Calculated properties

We ran DFT-HSE06 on a boron–nitrogen defect pair (BMg–NO) in MgO (magnesium oxide) (in its lowest form at each charge) (remark: not checked against measurements) and found that its formation energy relative to the unstrained crystal at -1.5% hydrostatic volume strain, charge -2, Fermi energy at the valence band edge is 243 meV, its formation energy relative to the unstrained crystal at +1.5% hydrostatic volume strain, charge -2, Fermi energy at the valence band edge is -244 meV, its change in defect formation energy at -2% biaxial strain in the (001) plane, most favorable orientation, charge state -2, Fermi level at the VBM is 219 meV, its change in defect formation energy at +2% biaxial strain in the (001) plane, most favorable orientation, charge state -2, Fermi level at the VBM is -695 meV, its ΔE$_{form}$ (-1% strain, uniaxial stress ∥ [110], q = -2, E$_{F}$ at VBM, most stable orientation) is 12 meV and its ΔE$_{form}$ (+1% strain, uniaxial stress ∥ [110], q = -2, E$_{F}$ at VBM, most stable orientation) is -248 meV.

We ran DFT-PBEsol on SrTiO3 [Pm-3m] (cubic perovskite structure, in shear on (001) along [100], other stresses relaxed) (remark: in r2SCAN the structure is unstable, or nearly so, even before it's strained) and found that its τ$_{true}$(γ = 21%) is 24.5 GPa, its τ$_{true}$(γ = 24.5%) is 27.8 GPa, its τ$_{true}$(γ = 28%) is 30.1 GPa, its τ$_{true}$(γ = 31.5%) is 30.9 GPa and its τ$_{true}$(γ = 35%) is 30.2 GPa.

When the aqueous half-reaction [Cu(NO2)(H2O)5]⁺ + e⁻ ⇌ [Cu(NO2)(H2O)3] + 2 H2O (ligand, in any protonation state: nitrite) is calculated with ωB97M-V/SMD//B3LYP-D4 with no outer waters and a literature proton hydration energy (remark: this method missed its lab check; the method's mean absolute error on like measurements is 0.49 V), the standard redox potential (vs. SHE) is 0.64 V.

We ran DFT-r2SCAN on a Zn atom (bonded to 4 O; 3.77 Å from the defect) (the higher in shift of 2 such) at an O vacancy holding two H (charge 0; as two H on metals; the missing O was bonded to 2 Ga and 1 Zn; nearest metals Ga at 1.7 Å, Zn at 2.0 Å, Ga at 2.0 Å, Ga at 3.1 Å and In at 3.4 Å) in amorphous In-Ga-Zn-O (In:Ga:Zn = 1:3:2) (remark: not checked against measurements; a learned potential made the glass; with the core hole its sign may differ) and found that its initial-state contribution to the Zn 1s binding energy shift from the average over Zn atoms in the defect-free film is 0.39 eV and its initial-state Zn 1s core-level shift (CLS) from the same atom's binding energy in the pristine structure is 0.04 eV.

We ran RPBE//rev-vdW-DF2 on CHCHCHCHCHCHCC adsorbed on the Cu (111) facet (remark: the same calculation in rev-vdW-DF2 missed its lab check) and found that its formation energy (reference species: CH$_{4}$(g), H$_{2}$(g)) is 14.01 eV.

When an O atom (neighbours Ga at 1.87 Å (which has 4 O), Ga at 1.88 Å (4 O), Zn at 1.99 Å (4 O); 3.12 Å from the defect) at interstitial H (charge -1; as H on metal; nearest metals Ga at 1.5 Å, Zn at 2.7 Å, Ga at 2.8 Å, Ga at 3.0 Å and In at 3.0 Å) in a-InGaZnO$_{4}$ at a low density of 5.24 g/cm³ is calculated with HSE06 ΔSCF on r²SCAN geometries (remark: not checked against measurements; a learned potential made the glass; usually not the lowest form at this charge; without the cell's charged background, about 0.2 eV higher per unit of positive charge), the O 1s core-level binding energy shift relative to the O average in the defect-free film is 0.21 eV.

When the gas-phase dissociative electron attachment e⁻ + W(O)Me2 → W(O)Me⁻ + CH3 is calculated with PBE0-D3(BJ)//ωB97X-D3(BJ) (remark: not checked against measurements; a ground state's spin is unsure), the thermochemical reaction threshold ΔE(0 K) is 2.07 eV.

When the gas-phase electron-impact dissociative ionization CrCl + e⁻ → Cr⁺ + Cl + 2e⁻ is calculated with r²SCAN-D4//ωB97X-D3(BJ) (remark: not checked against measurements), the thermochemical reaction threshold ΔE(0 K) is 11.21 eV.

When BaAu$_{5}$ [No. 191] (r2SCAN structure) is calculated with DFT-PBEsol, the specific Sharvin conductance, (0001) plane is 0.661 ×10¹⁵ S/m², the specific Sharvin conductance, (10-10) plane is 0.472 ×10¹⁵ S/m², the specific Sharvin conductance, (11-20) plane is 0.492 ×10¹⁵ S/m² and the specific Sharvin conductance, (10-11) plane is 0.635 ×10¹⁵ S/m².

We ran r²SCAN on HSE06 geometries on platinum at an interstitial site (Pt$_{\mathrm{i}}$) in α-quartz silica (charge -1, spin 1/2, about C1 symmetry, nucleus: O with 2 Si at 1.61 Å, 2.81 Å from the atom with the most spin) (remark: this charge is never the stable one; in a test radical the isotropic part was over 25% off the all-electron value) and found that its isotropic ¹⁷O hyperfine constant A$_{iso}$ is -8.93 MHz and its anisotropic ¹⁷O hyperfine coupling constant b (A∥ = a + 2b) is -1.33 MHz.

We ran RPBE on rescaled r²SCAN geometries on a freestanding (111) thin film (t = 0.66 nm) of Rh (rhodium metal) [No. 225] (3 atomic layers, with 8 Cl atoms/nm² adsorbed in an ordered layer on the top face) and found that its density of states at the Fermi energy per conductor atom is 1.65 states/(eV atom).

We ran ωB97X-D3(BJ) on gaseous BO⁻ (singlet, anion of: boron monoxide) and found that its q$_{Hirshfeld}$(B) is -0.46 e and its q$_{Hirshfeld}$(O) is -0.55 e.

We ran DFT-r2SCAN on polar orthorhombic (Pca21) Hf0.5Zr0.5O2 with Ca on 3.12% of the cation sites and compensating vacancies on 1.56% of the O sites ((001) film at -1% biaxial strain, one quasi-random Zr16Hf15CaO63 cell, single domain, axis 1 the long one and 3 along the polarization as counted from fluorite) (remark: not checked against measurements) and found that its piezoelectric tensor component e$_{33}$ is -0.90 C m⁻², its piezoelectric tensor component e$_{31}$ is -1.03 C m⁻², its piezoelectric tensor component e$_{32}$ is -1.57 C m⁻², its piezoelectric tensor component e$_{15}$ is -0.12 C m⁻² and its piezoelectric tensor component e$_{24}$ is 0.71 C m⁻².

When a PKA on the Al sublattice of AlN (aluminum nitride) [No. 186] (wurtzite structure, bonded to 4 N, 192-atom cell at 0 K, kicked along [-0.7 1 -0.3 0.12], 50° from pointing at a bonded neighbour, on a line that passes 0.8 Å from the Al atom 3.0 Å ahead, one trajectory after a recoil of 39.1 eV) is calculated with r²SCAN molecular dynamics, the PKA kinetic energy at t = 35.9 fs is 0.91 eV, the PKA kinetic energy at t = 55.24 fs is 0.15 eV, the PKA kinetic energy at t = 82.25 fs is 0.40 eV, the PKA kinetic energy at t = 121.45 fs is 0.18 eV, the PKA kinetic energy at t = 182.73 fs is 0.14 eV and the PKA kinetic energy at t = 270.38 fs is 0.18 eV.

When silver on the hafnium site (AgHf) in ferroelectric orthorhombic hafnia is calculated with r²SCAN with HSE06 band edges (remark: less sure for a partly filled d or f shell; the host's gap may be too narrow), the (0/−1) charge transition level above the VBM is 1.34 eV, the (0/−1) charge transition level below the CBM is 4.74 eV, the (−1/−2) charge transition level above the VBM is 2.00 eV, the (−1/−2) charge transition level below the CBM is 4.08 eV, the (−2/−3) charge transition level above the VBM is 3.03 eV and the (−2/−3) charge transition level below the CBM is 3.06 eV.

When the gas-phase dissociation SnH(NH2)2⁺ → Sn(NH2)2⁺ + H is calculated with ωB97M-V//ωB97X-D3(BJ) (remark: not checked against measurements), the D(0 K) is 2.93 eV.

When A15 V3Sb [Pm-3n] (r2SCAN structure) is calculated with DFT-PBEsol, the specific Sharvin conductance, (001) plane is 0.271 ×10¹⁵ S/m², the specific Sharvin conductance, (110) plane is 0.280 ×10¹⁵ S/m² and the specific Sharvin conductance, (111) plane is 0.288 ×10¹⁵ S/m².

When monoclinic (P21/c) Hf0.5Zr0.5O2 with Ba on 3.12% of the cation sites and compensating vacancies on 1.56% of the O sites (clamped to the polar phase's (111) plane at 0% biaxial strain, in its own lowest orientation, one quasi-random Zr16Hf15BaO63 cell) is calculated with DFT-PBEsol (remark: not checked against measurements), the average high-frequency dielectric constant ε$_{∞}$ is 5.10.

When gaseous TaClBr4⁺ (doublet, rearranged, cation of: tetrabromochlorotantalum) is calculated with ωB97X-D3(BJ), the q$_{Hirshfeld}$(Ta) is 0.54 e, the q$_{Hirshfeld}$(Cl) is -0.01 e, the least positive bromine partial atomic charge (Hirshfeld) is 0.09 e, the maximum Hirshfeld partial charge among the Br atoms is 0.15 e, the Ta Hirshfeld spin population is 0.01 and the Cl Hirshfeld spin population is 0.00.

We ran rev-vdW-DF2 on 1L-PtS$_{2}$ on polar 1L-CuInP$_{2}$S$_{6}$ (√3×√3 on 1×1 cells, rotated by 30°, the polar layer strained to fit, the polar layer's dipole away from PtS2, which lies on its side without the Cu) (remark: not checked against measurements) and found that its valence band edge E$_{v}$ relative to the vacuum above the top surface is -6.431 eV and its energy of the conduction band bottom with the top-side vacuum level set to zero is -5.091 eV.

We ran B2GP-PLYP-D3(BJ)//ωB97X-D3(BJ) on the gas-phase dissociative ionization e⁻ + SiMe2F → SiMe2 + F⁺ + 2 e⁻ (remark: not checked against measurements) and found that its thermochemical reaction threshold ΔE(0 K) is 22.92 eV.

We ran transition-state theory on HSE06-D3(BJ)//r²SCAN+rVV10 on the etch step (*Si)3SiH + HF(g) → (*Si)2SiHF + *SiH (HF breaking the Si-Si back bond) on Si(111), with one H on each top Si atom (1.15 nm² cell) (remark: r2SCAN+rVV10 missed its lab check on barriers) and found that its log10 of the pseudo-first-order rate constant in s⁻¹ per free site, from the gas at 1 Torr and 25 °C is -27.2, its log10 of the pseudo-first-order rate constant in s⁻¹ per free site, from the gas at 1 Torr and 250 °C is -14.1, its log10 of the pseudo-first-order rate constant in s⁻¹ per free site, from the gas at 1 Torr and 600 °C is -7.1 and its log10(k/s⁻¹) from the adsorbed state at 25 °C is -20.3.

When m-phase ZrO$_{2}$ (P21/c), uncompensated V_O site fraction 3.12% (clamped to the polar phase's (001) plane at +2% biaxial strain, in its own lowest orientation, Zr32O62 cell) is calculated with DFT-PBEsol (remark: not checked against measurements), the smallest pseudocubic lattice constant is 5.140 Å, the intermediate pseudocubic lattice constant is 5.153 Å and the longest pseudocubic lattice constant is 5.359 Å.

We ran HISS on interstitial N in wurtzite GaN [P63mc] (net spin 1 μB at charge 0 and 0 μB at charge -1) (remark: such values missed their lab check) and found that its reorganization energy in charge state 0, from the optimized geometry of charge state -1 is 0.79 eV, its mean number of phonons emitted (Huang–Rhys factor) on relaxing in charge state 0 from the charge -1 geometry is 15, its 1D effective phonon energy ħΩ, charge 0, 0/-1 CCD is 47 meV, its reorganization energy in charge state -1, from the optimized geometry of charge state 0 is 0.77 eV, its mean number of phonons emitted (Huang–Rhys factor) on relaxing in charge state -1 from the charge 0 geometry is 15 and its 1D effective phonon energy ħΩ, charge -1, 0/-1 CCD is 46 meV.

When erbium on the hafnium site (ErHf) in HfZrO$_{4}$ (HZO) [No. 65] is calculated with DFT-HSE06 (remark: a lower state may be missing; the carriers may be the host's own; a charge may not be stable; a further charge may be stable; not checked against measurements), the highest stable charge state is 1 e.

We ran PW6B95-D3(BJ)//ωB97X-D3(BJ) on the protolytic ligand substitution of IrF$_{6}$(g) with HN(CH$_{3}$)$_{2}$(g) that produces Ir(N(CH$_{3}$)$_{2}$)F$_{5}$(g) and releases HF(g) (remark: the same calculation in ωB97M-V missed its lab check on activation energies; spin-contaminated; strong spin-orbit coupling is left out) and found that its ΔH‡(298 K) relative to separated reactants on the doublet surface is 8.1 kJ mol⁻¹.

When copper on the aluminum site (CuAl) in α-aluminum oxide (neutral, 2 unpaired electrons, 1e20 defects/cm³, averaged over directions) is calculated with r²SCAN + T-matrix and Boltzmann transport (remark: this method missed its lab check; leaves out scattering by the defect's spin or reorientation), the relative reduction in κ$_{ph}$ (300 K) is 12 % and the added lattice thermal resistivity Δ(1/κ$_{L}$) at 300 K is 3.6 m K/kW.

When HfCl4 adsorbed on bare β-Ga2O3(010) (coverage 0.73 per nm², intact) is calculated with r²SCAN+rVV10 (remark: the surface is metastable, as it has a lower form; at best metastable, as a reacted form is lower in r2SCAN+rVV10; a bond of the surface opens), the shortest Cl(adsorbate)-Ga(surface) bond length is 2.27 Å, the shortest Hf(adsorbate)-O(surface) bond length is 2.06 Å and the largest-magnitude change in Hf-Cl bond length on adsorption (signed) is 0.377 Å.

We ran DFT-r2SCAN on a Zn atom (bonded to 4 O; 3.99 Å from the defect) at an O vacancy (charge +2; the missing O was bonded to 1 In and 3 Zn; nearest metals In at 2.1 Å, Zn at 2.3 Å, Zn at 2.7 Å, Zn at 3.1 Å and Zn at 3.2 Å) in amorphous InZnO_x (In/Zn = 1/3) (remark: not checked against measurements; a learned potential made the glass; without the cell's charged background, about 0.2 eV higher per unit of positive charge; with the core hole its sign may differ) and found that its initial-state contribution to the Zn 1s binding energy shift from the average over Zn atoms in the defect-free film is 0.11 eV and its initial-state Zn 1s core-level shift (CLS) from the same atom's binding energy in the pristine structure is -0.09 eV.

When the gas-phase reaction MoOBr4 → MoBr4 + O is calculated with a collision-limit estimate on ωB97M-V//PBE0-D3(BJ) (remark: not checked against measurements; unsure, as CCSD(T) disagrees), the upper-bound log10 k(p→∞) at 200 °C, with k in s⁻¹ is -28.4, the upper-bound log10 k(p→∞) at 300 °C, with k in s⁻¹ is -20.5 and the upper-bound log10 k(p→∞) at 400 °C, with k in s⁻¹ is -15.0.

We ran r²SCAN+rVV10 on the etch step (*Ge)(*GeH)2GeH + HCl(g) → (*Ge)(*GeH)GeHCl + *GeH2 (HCl breaking the Ge-Ge chain bond) on H-terminated Ge(110) (one H per surface Ge atom) (1.36 nm² cell) and found that its zero-point vibrational energy (ZPVE) correction to the barrier height from the adsorbed state is -0.06 eV, its ΔZPE (separated reactants → TS) is -0.03 eV, its ZPE correction to E$_{ads}$ (before reaction) is 0.03 eV and its change in zero-point energy from the separated reactants to the product is 0.06 eV.

When a free-standing 1.73 nm thick (100) film of Ir [Fm-3m] (9 atomic layers, 300 K, current along [011]) is calculated with PBEsol + non-self-consistent spin-orbit coupling on rescaled r²SCAN geometries (remark: not checked against measurements), the width-normalized ballistic conductance is 31.8 G₀/nm, the specific ballistic conductance G$_{b}$/A is 1.43 ×10¹⁵ S/m², the ballistic conductance per unit area normalised by its bulk value is 0.735 and the bulk-normalized conductivity (CRTA, same τ as bulk) is 0.593.